Crystal	Space group	System	Functional	Remark	Result
In-Ga-Zn oxide (amorphous, 5:1:6 metal atomic ratio)	-	O atom (bonded to 3 In and 1 Zn; 2.44 Å from the defect) at an O vacancy (charge 0; the missing O was bonded to 3 In and 1 Zn; nearest metals Zn at 1.6 Å, In at 2.1 Å, In at 2.3 Å, In at 2.8 Å and In at 2.9 Å)	LAK on r²SCAN geometries	such values missed their lab check; a learned potential made the glass	C_Q(¹⁷O) 2.40 MHz
reaction Rh(cod)(Cp)* → Rh(cyclo[CCHCHCHCH])(cod)* + H* on Rh(211) precovered with 1.1 (Cp) per nm²	-	1.78 nm² cell, cod: 1,5-cyclooctadiene	harmonic transition-state theory on r²SCAN+rVV10//rev-vdW-DF2	the same calculation in rev-vdW-DF2 missed its lab check on clean surfaces' barriers; the slab's lower magnetic state isn't used; may be too fast, as any rise to the separated fragments isn't counted	log10(reaction probability per collision from the gas) at 300 °C, site blocking by the layer ignored 0.0
reaction Ir(Cp)* + O* → Ir* + cyclo[CH(O)CHCHCHCH]* on Ir(100)	-	-	rev-vdW-DF2	this method puts whole depositions too far uphill	ΔE of reaction with adsorbates at infinite separation 0.61 eV
bare Ru(0001)	-	band of the symmetric C-H stretch of CH3 bonded to Al (one mode per cell) at the reacting site before the step AlMe2* → AlMe* + Me* (earlier: AlMe3 monomer dissociates at its bond to Me), 1.0 nm² cell	DFT (PBEsol)	not checked against measurements; one Me had left the Al atom beforehand, which the equation doesn't show; other bonds also changed, which the equation doesn't show	integrated IR absorption intensity per cell, polarised along the surface normal 2.2 km/mol
amorphous HfO2 with 6.7 OH per nm², then modified (added HCl: 5.0 per nm²)	-	recoil ejection of HfCl3 from the surface, collective kick of the HfCl3 unit (shared ligands in) along the surface normal, outward, 4 Hf–O and 1 Cl–Hf bonds to the surface, Hf at −1.85 Å relative to the highest atom, 1.19 nm² cell, 0 K	r²SCAN+rVV10 on r²SCAN geometries	not checked against measurements; a learned potential made the glass	energy to remove a neutral HfCl3 fragment to infinity without any relaxation 14.62 eV
gaseous Ru(SiH3)2(cod)(CO)2	-	cod: 1,5-cyclooctadiene	ωB97X-D3(BJ)	-	μ_tot 5.45 D
In-Ga-Zn oxide (amorphous, 1:2:1 metal atomic ratio)	-	O atom (bonded to 2 Ga and 1 Zn; 3.28 Å from the defect) at an O vacancy with one H 3.3 Å away (charge -1; as H on metal; the missing O was bonded to 2 Ga and 1 Zn; the metals nearest to the vacant site are In at 1.5 Å, Ga at 1.8 Å, Zn at 2.1 Å, In at 3.2 Å and Ga at 3.3 Å)	HSE06 on r²SCAN geometries	such values missed their lab check; a learned potential made the glass; metals trap two of the electrons, and in HSE06 such forms are almost never as stable as charge +1	C_Q(¹⁷O) 5.87 MHz
monoclinic ZrO2	P21/c	C on O's site next to C on O's site, charge +1, spin 1/2, on the O site with 3 Zr at a mean 2.09 Å and the O site with 3 Zr at a mean 2.09 Å, about C1 symmetry, nucleus: O with 4 Zr at 2.13 to 2.34 Å, 2.74 Å from the atom with the most spin	r²SCAN on HSE06 geometries	in a test radical the isotropic part was over 25% off the all-electron value	¹⁷O isotropic hyperfine coupling constant -5.87 MHz; anisotropic ¹⁷O hyperfine coupling constant b (A∥ = a + 2b) -2.06 MHz
Si(111) with a single hydrogen atom chemisorbed on each first-layer silicon atom	-	etch step (*Si)SiI3 + HI(g) → *SiH + SiI4(g) (HI breaking the last Si-Si back bond), 1.15 nm² supercell	r²SCAN+rVV10	-	change in outward dipole moment per cell after the reaction step and removal of any gaseous product, relative to the surface before the step 0.14 e Å
alpha-quartz SiO2	-	sulfur–sodium defect pair (S_O–Na_i), charge-state-specific ground-state geometry	DFT (r2SCAN)	depends on the cell's size; not checked against measurements	lowest principal elastic dipole moment at charge -1 and EF = Ev (positive sign: defect expands the lattice) 5.1 eV; P2 (principal elastic dipole components ordered P1 ≤ P2 ≤ P3, positive = expansive), q = -1, EF = E_VBM 9.2 eV; largest elastic dipole eigenvalue at charge -1, Fermi energy at the valence-band maximum (positive if the lattice expands) 17.0 eV
amorphous Al2O3 on amorphous InGaZn4O7	-	O atom (bonded to 2 Al at 1.73 Å and 1 Zn at 1.94 Å; bonded to the added Zn; 3.7 Å into the amorphous Al2O3 from the interface) at Zn on Al's site (charge -1; 5.2 Å into the amorphous Al2O3 from the interface) in a stack	hybrid DFT (HSE06)	one small model of the interface	ground-state O partial charge from intrinsic atomic orbitals -1.01 e
interstitial H atom in the vicinity of the a-La2O3/a-HfO2 interface	-	on the a-La2O3 side, 0.7 Å from interface 1, bonds: 1 O at charge +1, 1 Hf and 2 La at charge -1	TASK	one site in one model; not converged with the cell's size; its depth differs with its charge; the same calculation in HSE06 missed its lab check	E(+1/-1) − EV, with EV of amorphous La2O3 2.24 eV
an O vacancy with added N near the interface of amorphous SiO2 on amorphous InGaZnO4	-	3.1 Å into the amorphous InGaZnO4 from interface 2	hybrid DFT (HSE06)	one site in one model; a metastable level; this method missed its lab check	E(+2/+1) − EV, with EV of amorphous InGaZnO4 1.38 eV
In vacancy near the interface of pseudomorphic In0.5Ga0.5As on InP(001)	-	0.8 Å into InP from interface 1, local environment 2 As + 2 P	hybrid DFT (HSE06)	one site in one model; one charge is only metastable; the defect moves or rebonds away from this site; not converged with the cell's size; this method missed its lab check; includes rebonding	ET,vert(+2→+1) − EV(In0.5Ga0.5As) 0.31 eV; Franck-Condon shift in the final state of the +2 → +1 charge transition 0.66 eV; total mass-weighted displacement, +2/+1 30.1 amu^½ Å
ZnGaInO4	P2/m, #10	aluminum–oxygen defect pair (Al_Ga–O_i), Ga and Zn ordered in rows, charge -2, C1 symmetry, local vibrational mode: the highest of 3 found about its light atoms	RPBE at r²SCAN's lattice	its lab check passed, but had no case like this; the structure may be metastable in r2SCAN	mode frequency (harmonic) 811 1/cm
gaseous CI	-	name: iodomethylidyne radical	binary-encounter-Bethe (BEB) theory on G0W0 levels//ωB97X-D3(BJ)	this method missed its lab check	peak total electron-impact ionisation cross-section 7.27 Å²
CH4 on fluorinated α-Al2O3(1-102) with 8.2 nm⁻² terminal F and 8.2 nm⁻² bridging F	-	molecular adsorbate, areal density 0.82 nm⁻²	ωB97M-V//r²SCAN+rVV10	not checked against measurements; the surface is metastable, as it has a lower form	adsorption energy (negative if bound) -0.13 eV
reaction Pt(CH3)3(Cp)* + H* → Pt(CH3)2(Cp)* + CH4* on Pt(111)	-	-	harmonic transition-state theory on RPBE//rev-vdW-DF2	an adsorbate's ring lies on the surface, and has nearly left its metal	log10 of the reverse rate coefficient in s⁻¹ per surface site at 300 °C, for unit coverages of the reacting species -13.7
a-Ga-Zn-O (cation ratio Ga:Zn = 1:1)	-	O atom (neighbours Ga at 1.86 Å (which has 4 O), Ga at 1.90 Å (4 O), Ga at 1.90 Å (4 O)), quenched, defect-free, sample ID 3, 1 eV broadening applied, energy calibrant: measured ZnO peak	r²SCAN with half a core hole	such values missed their lab check; a learned potential made the glass	oxygen K-edge photoabsorption onset (defined by σ reaching 0.25 Mb) 533.08 eV; O K-edge XAS intensity-weighted average energy (IWAE, 528–548 eV) 539.18 eV; O K-edge XAS peak position (1st of 2 peaks) 535.4 eV; hν at the 2nd of 2 O K-edge absorption maxima 538.6 eV
heavily doped InAs (F-43m) with 3.12% substitution of As by Sn ([Sn] = 5.6×10²⁰ cm⁻³)	-	regular array of uncharged dopant atoms, r2SCAN+rVV10-optimized cell of the undoped host, spin-orbit effects omitted	LAK on r²SCAN geometries	not checked against measurements	doping-induced shift of the lowest sublevel of the split valence band edge -0.412 eV; VBM spectral weight (lowest split component) 23 %; energy of the second-lowest VBM-derived level in the doped crystal relative to the undoped VBM 0.224 eV; spectral weight of the second-lowest sublevel of the split valence band edge 76 %
amorphous In-Ga-Zn oxide (In:Ga:Zn = 5:1:3)	-	O atom (bonded to 2 In and 2 Zn; 3.42 Å from the defect) at an O vacancy (charge 0; the missing O was bonded to 1 In, 1 Ga and 1 Zn; nearest metals Ga at 1.4 Å, Zn at 1.6 Å, In at 2.1 Å, Zn at 3.3 Å and Zn at 3.4 Å)	DFT (r2SCAN)	such values missed their lab check; a learned potential made the glass	C_Q(¹⁷O) 3.98 MHz; η (EFG) 0.29
GaN	-	boron–zinc defect pair (B_Ga–Zn_Ga), charge-state-specific ground-state geometry	DFT (r2SCAN)	not checked against measurements	lowest principal elastic dipole moment at charge -1 and EF = Ev (positive sign: defect expands the lattice) -16.3 eV; P2 (principal elastic dipole components ordered P1 ≤ P2 ≤ P3, positive = expansive), q = -1, EF = E_VBM -14.2 eV; largest elastic dipole eigenvalue at charge -1, Fermi energy at the valence-band maximum (positive if the lattice expands) -12.4 eV
atomic H adsorbed on Co/Si-terminated CoSi(100) precovered with 1.3 iPr-amd per nm²	-	1.56 nm² cell, iPr-amd: N,N'-diisopropylacetamidinate	rev-vdW-DF2	-	minimum bond length from adsorbed-species hydrogen to surface cobalt 1.63 angstrom; minimum bond length from adsorbed-species hydrogen to surface silicon 1.75 angstrom
reaction SiH3N(CH3)2* → N(CH3)2* + SiH3* on Ni/Si-terminated NiSi(111) precovered with 1.9 dmap per nm²	-	1.54 nm² cell, dmap: 1-dimethylamino-2-propoxide	rev-vdW-DF2	this method missed its lab check on clean surfaces' barriers; an adsorbed state may be short-lived; the layer has a lower arrangement that the search missed	reaction barrier measured from the adsorbed reactant 0.37 eV
TaCl5 on CH3CH(CH2)CH3-covered, Al-terminated Al3Ta(110) (CH3CH(CH2)CH3 coverage 3.6 nm⁻²)	-	1.4 nm² surface supercell	r²SCAN+rVV10//rev-vdW-DF2	the same calculation in rev-vdW-DF2 missed its lab check on clean surfaces; the layer rearranges into a higher form than its reference, and a lower one may exist	adsorption energy E_ads (negative = bound) -0.64 eV; ΔE_ads relative to the clean surface (positive = weaker adsorption) 1.93 eV
4H-SiC	P63mc	Cl on C's site next to Si on C's site, 4H polytype, charge +2, spin 1/2, on the hexagonal site of C and the quasi-cubic site of C, about Cs symmetry, nucleus: Si with 4 Si at 2.13 to 2.17 Å, part of the defect, 3.41 Å from the atom with the most spin	PBEsol on HSE06 geometries	-	∫(ρ↑ − ρ↓) dV over the atom's Voronoi cell 0.000 electrons
In-Ga-Zn oxide (amorphous, 4:1:1 metal atomic ratio)	-	Ga atom (neighbours O at 1.91, 1.94, 1.97, 1.97 and 1.99 Å; nearest metal Zn at 3.00 Å), undefected host, quenched structure no. 5	LAK ΔSCF on r²SCAN geometries	not checked against measurements; a learned potential made the glass	ΔBE(Ga 2p) relative to the Ga mean in the defect-free film 0.20 eV
interstitial H in amorphous In-Si-Zn-O with an In:Si:Zn atomic ratio of 3:1:2	-	sample #6, 145 atoms	HSE06 (relaxed in HSE06)	a learned potential made the glass; not checked against measurements; the RPA puts such levels lower in energy	(+1/-1) transition level below the conduction band minimum (most stable site for each charge state, hydride only for charge -1) -0.65 eV; CTL (+1/-1) depth from the CBM, most stable site at each charge -0.26 eV
amorphous Ga2O3	-	Ga atom (bonded to 4 O; to 5 O without the defect; 1.73 Å from the defect) at an O vacancy (charge 0; the missing O was bonded to 3 Ga; nearest metals Ga at 1.6 Å, Ga at 1.7 Å, Ga at 1.8 Å, Ga at 3.2 Å and Ga at 3.4 Å)	HSE06 on r²SCAN geometries	such values missed their lab check; a learned potential made the glass	NQCC C_Q for Ga-71 12.8 MHz
Al(dmap)I2 adsorbed on Al-terminated NiAl(100)	-	dmap: 1-dimethylamino-2-propoxide	detailed balance with unit sticking on rev-vdW-DF2	this method missed its lab check on binding energies; some starts fell apart, so it may be short-lived	common logarithm of the desorption rate coefficient k_des in s⁻¹ at 200 °C -11.9; common logarithm of the desorption rate coefficient k_des in s⁻¹ at 300 °C -6.6; common logarithm of the desorption rate coefficient k_des in s⁻¹ at 400 °C -2.9
rutile GeO2	P42/mnm	Ir on Ge's site, charge +1, spin 1, about D2h symmetry	PBEsol on HSE06 geometries	-	total germanium spin population 0.01 electrons; total iridium spin population 0.99 electrons; total oxygen spin population 1.00 electrons
β-Si3N4	P63/m	Tc on Si's site, charge -2, spin 1/2, about C1 symmetry, nucleus: Si with 4 N at 1.65 to 1.78 Å, 2.6 Å from the atom with the most spin	hybrid DFT (HSE06)	-	∫(ρ↑ − ρ↓) dV over the atom's Voronoi cell -0.005 electrons; net s-electron spin within the atom's projector augmented-wave sphere 0.001 electrons; p-orbital spin population in the atom's PAW sphere -0.001 electrons; d-projected spin magnetization within the atom's PAW sphere -0.002 electrons